DFT results

SOGGA predicts that intermetallic BaZnGa2Cd (I-4m2) has an average volume per atom of 22.5 A^3/atom.

MACE-MPA-0 (machine-learned potential) predicts that Ir5NiSi6 (C2/m) has an average volume per atom of 13.7 A^3/atom.

DFT (PBEsol) predicts that the indium aluminum arsenide In5AlAs6 (P3m1) has an average volume per atom of 27.3 A^3/atom.

PET-OMat-S (machine-learned potential) predicts that intermetallic TaWMo2Co12 (P-6m2) has an average volume per atom of 11.6 A^3/atom.

DFT (PBEsol) gives the manganese nickel silicide Mn3NiSi4 (R3) an average volume per atom of 11.1 A^3/atom.

r2SCAN+rVV10+SOC predicts that intermetallic Fr3RbCu4 (Pmmm) has an average volume per atom of 37.3 A^3/atom.

SevenNet-l3i5 (machine-learned potential) gives intermetallic Pt3Ag5 (Cmmm) an average volume per atom of 17.1 A^3/atom.

DFT (PBEsol) predicts that Cd4OS3 (Pmn21) (-1.5% uniaxial strain along [100]) has an average volume per atom of 22.3 A^3/atom.

DFT-LDA predicts that the cadmium bismuth phosphide CdBiP (C2) has an average volume per atom of 26.1 A^3/atom.

DFT (PBEsol) predicts that Sr3ZnSb2O9 (P-3m1) has an average volume per atom of 12.9 A^3/atom.

r2SCAN meta-GGA gives In5AlAs4Sb2 (P3m1) an average volume per atom of 29.7 A^3/atom.

rVV10 predicts that carbon diselenide (CSe2) (Cmce) has an average volume per atom of 27.5 A^3/atom.

r2SCAN0 predicts that the beryllium silver tin sulfide BeAg2SnS4 (I-42m) has an average volume per atom of 21.0 A^3/atom.

PET-OMAD-S (machine-learned potential) predicts that Zr2Mo3WO16 (P1) has an average volume per atom of 12.9 A^3/atom.

r2SCAN+rVV10 predicts that intermetallic VPtPdCu (F-43m) has an average volume per atom of 13.6 A^3/atom.

HSE06 hybrid DFT predicts that the scandium zirconium phosphide Sc8ZrP6 (R-3) (at 1.5 GPa) has an average volume per atom of 20.1 A^3/atom.

DFT (PBEsol) gives the molybdenum nickel gallium sulfide Mo4NiGaS8 (F-43m) an average volume per atom of 16.9 A^3/atom.

r2SCAN meta-GGA predicts that the scandium oxide Sc3O (P6322) (+1.5% biaxial strain in the (0001) plane) has an average volume per atom of 18.4 A^3/atom.

r2SCAN+rVV10 predicts that intermetallic Zr6CuAuAl4 (I4/mmm) has an average volume per atom of 18.7 A^3/atom.

PET-OMat-S+D3(BJ) (machine-learned potential) predicts that LiH3N3C3Se3Cl (R3m) has an average volume per atom of 17.5 A^3/atom.

r2SCAN meta-GGA gives Ca6Mg2CN (P4/mmm) (at 2 GPa) an average volume per atom of 25.1 A^3/atom.

DFT (PBEsol) predicts that B20 chromium monogermanide has an average volume per atom of 13.0 A^3/atom.

r2SCAN+SOC predicts that the strontium tin sulfide SrSnS3 (Cmcm) has an average volume per atom of 23.1 A^3/atom.

vdW-DF predicts that the titanium palladium oxide TiPd2O6 (P-31m) has an average volume per atom of 11.0 A^3/atom.